DFT results

[PBE0-D3(BJ)//ωB97X-D3(BJ)] dissociative electron attachment to gas-phase MnOBr2 yielding MnOBr⁻ + Br (remark: not checked against measurements): thermochemical threshold energy at 0 K = -0.39 eV
[r2SCAN meta-GGA] amorphous form of InGaZnO4, O atom (bonded to 2 In and 1 Zn; 2.91 Å from the defect) at an O vacancy (charge 0; the missing O was bonded to 2 In, 1 Ga and 1 Zn; nearest metals In at 1.8 Å, Zn at 1.9 Å, Ga at 2.2 Å, In at 2.7 Å and Zn at 3.2 Å) (remark: not checked against measurements; a learned potential made the glass; with the core hole its sign may differ): initial-state O 1s binding-energy shift (relative to its element's mean in the defect-free film) = -0.51 eV, initial-state O 1s binding-energy shift (relative to the same atom without the defect) = 0.13 eV
[HISS] 4H-SiC, Be incorporated on the C sublattice, C(k) site, total magnetization 2 μ_B (q = 0) and 1 μ_B (q = -1) (remark: the same atoms are lower as another defect; the spin is unsure; such values missed their lab check): relaxation energy (charge 0, from the geometry of charge -1) = 0.47 eV, Huang Rhys factor (charge 0, from the geometry of charge -1) = 7.3, effective phonon energy (charge 0, along the 0/-1 configuration coordinate) = 58 meV, relaxation energy (charge -1, from the geometry of charge 0) = 0.48 eV, Huang Rhys factor (charge -1, from the geometry of charge 0) = 7.2, effective phonon energy (charge -1, along the 0/-1 configuration coordinate) = 61 meV
[r2SCAN+rVV10] hydrogen-passivated Ge(100)-2×1 surface with one hydrogen atom on each dimer atom, etch step (*Ge)2(*GeH)GeH + HF(g) + HF(g) → (*Ge)2(*GeH)GeF + HF(g) + H2(g) (HF replacing H, with a second HF as the proton's relay), in-plane cell area of 1.28 nm² (remark: so low a frequency is only rough): lower bound on the transition state's imaginary frequency = 179 cm-1
[ωB97M-V/SMD//B3LYP-D4 with 12 explicit outer waters] the aqueous equilibrium [VO2F2]⁻ + H2O ⇌ [VO2F2(OH)]²⁻ + H⁺ (remark: this method missed its lab check; the method's mean absolute error on like measurements is 1.6 log units): pKa at 25 °C = 7.1, standard Gibbs energy of reaction at 25 °C = 40.6 kJ/mol
[HSE06 hybrid DFT] diamond cubic Si in Fd-3m, B on Si's site next to a vacancy of Si, charge -1, spin 1, about C3v symmetry (remark: such values missed their lab check; not corrected for spin contamination): zero-field splitting D (spin-spin part only) = 822 MHz, size of the zero-field splitting E (spin-spin part only) = 0.00 MHz
[HSE06 on r2SCAN geometries] In-Ga-Zn oxide (amorphous, 1:3:6 metal atomic ratio), Ga atom (neighbours O at 1.80, 1.83, 1.84 and 1.90 Å; nearest metal Zn at 2.77 Å; 3.07 Å from the defect) at an O vacancy (charge +1; the missing O was bonded to 1 Ga and 3 Zn; nearest metals Zn at 2.1 Å, Zn at 2.2 Å, Zn at 2.5 Å, Ga at 2.5 Å and Ga at 3.1 Å) (remark: a learned potential made the glass; this form is never the stable one in HSE06): net s spin on the atom (in its PAW sphere) = 0.002 electrons, net p spin on the atom (in its PAW sphere) = 0.005 electrons, net d spin on the atom (in its PAW sphere) = 0.003 electrons
[RPBE//rev-vdW-DF2] reaction Ru(acac)2(CO)2(g) + SiH4(g) → RuSi(s) + 2 CH3CHO(g) + 2 C2H4(g) + 4 CO(g) + H2(g), acac: acetylacetonate (remark: this method missed its lab check, putting depositions too far uphill): electronic reaction energy = 3.46 eV, reaction free energy with each gas at 1 bar (200 °C) = -2.24 eV, reaction free energy with each gas at 1 bar (300 °C) = -3.33 eV, reaction free energy with each gas at 1 bar (400 °C) = -4.41 eV
[RPBE] O at the (11-22)[1-100] symmetric tilt grain boundary in hcp Ru, boundary loaded with 1.06 solute atoms per nm² (remark: the same calculation in r2SCAN missed its lab check): segregation energy from its most stable site in bulk Ru (negative if bound) (most stable site) = -0.59 eV
[LAK on r2SCAN geometries] amorphous In-Ga-Zn oxide (In:Ga:Zn = 10:1:1), Zn atom (neighbours O at 1.95, 1.98, 2.00 and 2.08 Å; H at 1.75 Å; nearest metal In at 3.07 Å; 1.75 Å from the defect) at interstitial H (charge 0; as H on metal; nearest metals Zn at 1.7 Å, In at 2.2 Å, In at 2.8 Å, In at 3.0 Å and Ga at 3.2 Å) (remark: a learned potential made the glass; the structure isn't a minimum in HSE06; this form is never the stable one in HSE06): net s spin on the atom (in its PAW sphere) = -0.009 electrons, net p spin on the atom (in its PAW sphere) = -0.002 electrons, net d spin on the atom (in its PAW sphere) = 0.082 electrons
[one-shot HSE06 on r2SCAN+rVV10 orbitals and geometries] substrate-free ZrO2 film 8 cation layers thick, cut parallel to the (-101) plane of the monoclinic P21/c crystal, biaxially strained by -1.5%, no adsorbates (remark: this method missed its lab check; the k-mesh can miss a band edge): ionisation energy (from the bulk band edge, mean of both faces) = 7.51 eV
[HSE06 on r2SCAN geometries] In-Ga-Zn oxide (amorphous, 2:3:1 metal atomic ratio), Ga atom (with a share of the trapped electrons; neighbours O at 1.87, 1.88 and 1.99 Å; nearest metal Ga at 2.65 Å; 2.61 Å from the defect) at an O vacancy holding one H (charge -1; as H on metal; the missing O was bonded to 1 In and 2 Ga; nearest metals Ga at 2.0 Å, In at 2.1 Å, Ga at 2.2 Å, Ga at 2.6 Å and Ga at 3.4 Å) (remark: such values missed their lab check; a learned potential made the glass; it may ionize in a larger cell; metals trap two of the electrons, and in HSE06 such forms are almost never as stable as charge +1): quadrupole coupling C_Q of ⁷¹Ga = 23.0 MHz, field-gradient asymmetry η = 0.78
[r2SCAN on r2SCAN+rVV10 geometries] a free-standing (101) film of 6 cation layers cut from tetragonal (P42/nmc) HfO2, indexed on a 3.6 × 3.6 × 5.2 Å cell, bare, doped with 1 Ti for Hf per 45 Å² cell, dopants in the outermost cation layer (remark: not checked against measurements; includes the doped film's leaving its phase): solution energy (taking up rutile TiO2 and giving off monoclinic HfO2) = -0.913 eV per Ti, change on doping in the vacuum-level step (face near the dopants minus far face) = 2.42 eV
[LAK on r2SCAN geometries] amorphous In-Ga oxide (In:Ga = 3:1), O atom (bonded to 2 In and 2 Ga at 1.89 to 2.45 Å), defect-free, quenched sample 1 (remark: such values missed their lab check; a learned potential made the glass): quadrupole coupling C_Q of ¹⁷O = 2.98 MHz
[DD-PBE0 on HSE06 geometries] anatase TiO2 in I4_1/amd, tetragonal, Fe incorporated on the Ti sublattice, charge +2, spin 2, about Cs symmetry, nucleus: O with 1 Fe at 1.86 Å and 2 Ti at 1.99 to 2.01 Å, 1.86 Å from the atom with the most spin (remark: a lower, rearranged state exists): isotropic ¹⁷O hyperfine coupling a = -2.60 MHz, axial ¹⁷O hyperfine coupling b (A∥ = a + 2b) = -4.92 MHz, quadrupole coupling eQVzz/h of ¹⁷O = -4.20 MHz, net spin on the atom (in its Voronoi cell) = 0.060 electrons
[harmonic transition-state theory on RPBE//rev-vdW-DF2] reaction TiCpNCl* → TiCpCl* + N* on N/Ti-terminated TiN(100): log10 of the forward rate constant in s⁻¹ (200 °C) = -15.0, log10 of the forward rate constant in s⁻¹ (300 °C) = -10.1, log10 of the forward rate constant in s⁻¹ (400 °C) = -6.7, log10 of the backward rate constant in s⁻¹ (300 °C, per site at unit coverages) = 11.4
[transition-state theory on optB88-vdW//r2SCAN+rVV10] a-Al2O3 with an OH site density of 7.2 sites/nm², reaction MeSH → SMe* + H* (by S-H scission; MeSH = methanethiol), 1.11 nm² surface unit cell, gas-phase pressure of 10 Pa (remark: r2SCAN+rVV10 missed its lab check on sticking probabilities; one patch of a glass that a learned potential made; the slab has a lower form; with estimated vibrations): log10 of the rate constant of the reaction from the adsorbed state in s⁻¹ (250 °C) = 5.7
[rev-vdW-DF2] β-Si3N4(0001) with 6.0 NH2 and 6.0 NH per nm², band of the symmetric N-H stretch of hydrogen-bonded NH2 bonded to N (one mode per cell) at the reacting site after the step N-MoF5* + N2H4 → N-MoF4(NHNH2)* + HF (earlier: MoF6 binds at N-H and loses F as HF; one surface proton had also moved), 1.5 nm² cell (remark: such values missed their lab check in r2SCAN+rVV10; the product may have lower forms): harmonic wavenumber = 3299 cm-1
[r2SCAN+rVV10//PBE0-D3(BJ)] the gas-phase reaction Al(N(CH3)2)3 → AlH(N(CH3)2)2 + CH3NCH2 (remark: not checked against measurements): reaction enthalpy at 298 K = 174.3 kJ/mol
[ωB97M-V/SMD//B3LYP-D4 with 12 explicit outer waters] formation of [BF2(OH)(H2O)] and H2O from [BF(OH)2(H2O)] and HF in aqueous solution (remark: not checked against measurements, and ωB97M-V/SMD's mean absolute error on binding constants is 1.8 log units): log10 of the equilibrium constant at 25 °C = 3.9, standard Gibbs energy of reaction at 25 °C = -22.1 kJ/mol
[harmonic transition-state theory on RPBE//rev-vdW-DF2] dissociation of adsorbed Si2Cl6 into 2 adsorbed SiCl3 on the Si-terminated tetragonal MoSi2(112) surface (remark: the path may rise further; only an estimate, as no saddle converged): log10 of the backward rate constant in s⁻¹ (300 °C, per site at unit coverages) = -10.6, log10 of the reaction probability per collision from the gas (300 °C) = -17.1
[r2SCAN meta-GGA] Al3Sc in Pm-3m, cubic, I bound to the Sc vacancy, I coordinated by 3 Sc and 9 Al, one Al displaced from its lattice site onto the Sc sublattice: Bader charge of I = -1.13 e, Bader volume of I = 28.6 Å³
[r2SCAN molecular dynamics] α-quartz SiO2(0001) with 9.7 F per nm², recoil ejection of O from the surface, kick along the outward normal to the O atom, which has 2 O-Si bonds to the surface and lies 1.87 Å below the highest atom, 1.44 nm² cell at 0 K, one trajectory after a recoil of 12.62 eV: kinetic energy of the O along the normal (at 69.94 fs) = 0.42 eV, kinetic energy of the O along the normal (at 90.94 fs) = 0.37 eV, kinetic energy of the O along the normal (at 114.94 fs) = 0.35 eV
[rev-vdW-DF2 with spin-orbit coupling] 5-layer stack of WS2 in AbA BaB CbC BaB AbA stacking, stacking sequence read from the bottom up, capital letters denote anions (remark: not checked against measurements): mean electrostatic potential at layer 2's atoms minus layer 1's (from the bottom) = 9.0 mV, mean electrostatic potential at layer 3's atoms minus layer 2's (from the bottom) = 60.5 mV, mean electrostatic potential at layer 4's atoms minus layer 3's (from the bottom) = -60.5 mV, mean electrostatic potential at layer 5's atoms minus layer 4's (from the bottom) = -9.0 mV